DFT results

Compound	Case	Functional	Remark	Result
methyl-capped low-cristobalite SiO₂(101) with 2.4 trimethylsiloxyl groups and 2.4 OH per nm²	etch step (*O)Si(CH3)3 + FNO(g) → (*O)SiF(CH3)2 + CH3(NO)(g) (FNO replacing CH3), surface area of 1.63 nm² per cell	ωB97M-V//r²SCAN+rVV10 with a CCSD(T) cluster correction	not checked against measurements; a better way to the gas may need less; a structure isn't fully relaxed	E_des(product) 0.38 eV
Ir(111) with 1.0 Br per nm² on its terrace	etch step *Ir + *Br → IrBr(g) (the Ir is an adatom, and takes Br from the terrace), 1.02 nm² cell	RPBE//r²SCAN+rVV10	not checked against measurements; the open-shell product is less sure	E_des(product) 4.09 eV; E_des (from the most stable adsorbed form found) 4.82 eV
β-Si₃N₄(0001) terminated with 6.0 NH₂ and 6.0 NH groups per nm²	reaction N-Ti(NMe2)3* + NH3 → N-Ti(NH2)(NMe2)2* + HNMe2 (co-reactant's ligand exchange; following N-H* + Ti(NMe2)4 → N-Ti(NMe2)3* + HNMe2; the grafted Ti is bonded to one NH of the surface), A = 1.50 nm² per surface cell	HSE06-D3(BJ)//r²SCAN+rVV10	not checked against measurements; includes a rearrangement after desorption	energy required to desorb the gaseous product -0.28 eV
Mo(110), with half a layer of O in threefold hollows (2×1)	etch step *Mo + *OH + HCl(g) → *Mo-Cl + H2O(g) (HCl turning OH into H2O; once the site has reacted with 1 HCl), surface area of 1.12 nm² per cell	RPBE//r²SCAN+rVV10	not checked against measurements; a better way to the gas may need less	E_des(product) 0.18 eV
Nb(110) with a terrace F density of 3.3 per nm²	etch step *NbF3 + *F → NbF4(g) (the Nb is an adatom, and takes F from the terrace), surface area of 1.23 nm² per cell	rev-vdW-DF2//r²SCAN+rVV10	not checked against measurements; the open-shell product is less sure	E_des (from the most stable adsorbed form found) 3.39 eV
Ru(0001) with a terrace F density of 1.0 per nm²	etch step *RuO3 + *F → RuO3F(g) (the Ru is an adatom, and takes F from the terrace), surface area of 1.01 nm² per cell	RPBE//r²SCAN+rVV10	not checked against measurements; a structure isn't fully relaxed; other bonds change too; the open-shell product is less sure	E_des (from the most stable adsorbed form found) 3.26 eV
hydroxylated α-Al2O3(0001), with 15.3 bridging OH per nm²	reaction O-H* + RuCp2 → O-Ru(C5H5)* + CpH (first ligand exchange), 1.37 nm² cell	rev-vdW-DF2//r²SCAN+rVV10	not checked against measurements; includes a rearrangement after desorption	energy required to desorb the gaseous product -0.84 eV
fluorinated w-ZnO(101̄0) (11.9 F/nm²)	ligand transfer F* + TiCl4 → Cl* + TiFCl3, which hands Cl to a top Zn atom (originally bonded to 4 F and 1 O), surface area of 1.34 nm² per cell	r²SCAN+rVV10	not checked against measurements; includes a rearrangement after desorption; the surface is metastable, as it has a lower form	E_des(product) -0.02 eV
Si(111) capped by a monolayer of H, one on each topmost Si	etch step (*Si)SiCl3 + Cl(g) → *Si• + SiCl4(g) (Cl• breaking the last Si-Si back bond), surface area of 1.15 nm² per cell	r²SCAN+rVV10	not checked against measurements	E_des(product) 0.31 eV
otherwise clean 2×1 surface of fully strained Si₀.₅Ge₀.₅(001) on Si, in-plane strain −2.0%	reaction H* + H* → H2(g) (recombinative desorption) at neighbouring atoms of two dimers in one row (Si-H and Si-H), A = 2.36 nm² per surface cell	rev-vdW-DF2//r²SCAN+rVV10	not checked against measurements; includes a rearrangement after desorption; one random arrangement of the alloy	energy required to desorb the gaseous product -0.02 eV
otherwise hydrogen-terminated GaN(0001) surface with one substitutional magnesium atom on the nearest same-sublattice top-layer site not bonded to the reaction site	reaction CH3* + H* → CH4(g) (recombinative desorption) at two neighbouring top atoms (Ga-CH3 and Ga-H), θ(H) = 3/4, in-plane cell area 1.05 nm²	rev-vdW-DF2//r²SCAN+rVV10	not checked against measurements; the surface rearranged as it relaxed	energy required to desorb the gaseous product 0.22 eV
hydroxyl-terminated m-HfO₂(1̄11) with 2.3 terminal and 2.3 bridging OH groups per nm²	etch step *Hf + *OH + HF(g) → *Hf-F + H2O(g) (HF turning OH into H2O), surface area of 1.31 nm² per cell	RPBE//r²SCAN+rVV10	not checked against measurements; a better way to the gas may need less	E_des(product) 0.47 eV